Calculated properties

PW91 gives CoVSe4 [Cmmm] a heat of formation of -0.30 eV atom⁻¹.